First-principles data

Li3YSb2 (P-3m1)
functional: r2SCAN meta-GGA
ρ: 4.57 g/cm3

BeNH (Pmn21)
functional: r²SCAN+rVV10
ρ: 1.63 g/cm3
energy relative to competing phases: 76 meV/atom
atomisation energy per atom: 4.50 eV/atom

Ba3GeS4 (R3m)
functional: r2SCAN meta-GGA
ρ: 4.04 g/cm3
atomisation energy per atom: 4.63 eV/atom

NaDyPb2 (P4/mmm)
functional: r2SCAN meta-GGA
ρ: 8.86 g/cm3
energy relative to competing phases: 70 meV/atom
DOS(EF): 0.50 per eV per atom

H20Si17O7F14 (P1)
functional: r²SCAN+rVV10
ρ: 1.73 g/cm3
energy relative to competing phases: 28 meV/atom
atomisation energy per atom: 4.33 eV/atom

Y2RhAl (Fm-3m)
functional: DFT (PBEsol)
ρ: 6.03 g/cm3
DOS(EF): 0.51 per eV per atom

RhOF (F-43m)
functional: r2SCAN meta-GGA
ρ: 5.35 g/cm3
energy relative to competing phases: 128 meV/atom
atomisation energy per atom: 4.23 eV/atom

(NO2)PF6 (C2/m)
functional: optB86b-vdW
ρ: 2.65 g/cm3
energy relative to competing phases: -70 meV/atom